DFT results

DFT (PBEsol) run on C14 Mn₂Zr, +1.5% uniaxial strain along [11-20] finished: DOS near EF (about ±0.4 eV) = 1.293 states/eV per atom, spin polarization around the Fermi energy = 11.78 %, largest local magnetic moment (spin contribution) = 0.810 Bohr magnetons, strain-induced change in total energy = 0.960 meV/atom, uniaxial stress (tension positive) = 1.400 GPa
DFT-LDA run on orthorhombic GeNdSi in Imma, -1.5% biaxial strain in the (001) plane finished: largest local magnetic moment (spin contribution) = 3.268 Bohr magnetons
DFT (PBE) run on tetragonal BaO₆SrZr₂ in P4/mmm finished: atomic volume = 14.9 Å³/atom
DFT (PBEsol) run on HfZrO4 in P21 finished: atomic volume = 11.5 Å³/atom